1. InGeI3 (Cmcm, #63), (110) surface plane, 16.5-Å-thick slab: hybrid DFT (HSE06) IP 6.0 eV
2. Ga4BAs4Sb (R3m, #160), (11-20) surface plane, 5.9-Å-thick slab: DFT (r2SCAN) IP 4.9 eV
3. Cs2CaCdI6, (10-10) film, about 7 Å thick: HISS IP 6.4 eV
4. InTl4Br5 (I4/m, #87), (100) surface plane, 20.7-Å-thick slab: DFT (PBEsol) IP 5.0 eV
5. Ga5InN6 (C2, #5), (100) surface plane, 14.6-Å-thick slab: hybrid DFT (HSE06) IP 6.4 eV
6. SnGeO4 (Pmmm, #47), (100) surface plane, 7.6-Å-thick slab: DFT (PBEsol) IP 6.6 eV
7. GeSiC (I4_1md, #109), (110) surface plane, 14.2-Å-thick slab: r2SCAN+SOC IP 5.2 eV
8. MgCN2 (P6_3/mmc, #194), (11-20) surface plane, 8.1-Å-thick slab: vdW-DF-cx IP 5.2 eV